Computed values

We ran HSE06+D3(BJ) on Mo1 Nb1 Re1 Se8 W1 (Pmm2, no. 25) ((010) biaxial strain, ε = +0.75%) and found that its mean atomic volume is 19 A^3/atom. When the Ru-Zn compound RuZn (Pm-3m, no. 221) is calculated with SevenNet-l3i5 (machine-learned potential), the VRH shear modulus G is 33.60 GPa, the E_VRH is 94.50 GPa and the ν_VRH is 0.406. When the Ca-Co-Rh compound Ca2CoRh3 (R-3m, no. 166) is calculated with PBEsol, the crystal density is 7.404 g/cm^3, the mean distance to the closest neighbouring atom is 2.692 angstrom, the a is 5.337 angstrom, the c is 12.21 angstrom and the mean distance between the cobalt site and the 6 closest atoms is 2.553 angstrom. When the Mg-Fe-Pd-Pt compound MgFePdPt (Pmmm, no. 47) is calculated with PET-OMat-S (machine-learned potential), the formation energy is -0.4 eV per atom. When anticotunnite Li2O is calculated with WC, the conduction-band effective mass is 0.80 m0. When the Mn-Fe-Zn-Al compound Mn3FeZn2Al2 (Fmmm, no. 69) is calculated with optPBE-vdW, the density of states within about 0.2 eV of the Fermi energy is 0.606 states/eV per atom, the electron spin polarization in an energy window around E_F is -40.66 % and the largest local magnetic moment (spin contribution) is 2.658 μB. When Li3NpS4 (C2/c) is calculated with HISS (remark: doubtful: it includes the strain energy of another functional's geometry), the relative energy vs. Fmmm ordering is 9.792 meV/atom. When ordered HgS0.25Se0.25Te0.5 (C2/m, no. 12) is calculated with LAK (remark: doubtful: it includes the strain energy of another functional's geometry), the formation energy is 0.2 eV per atom.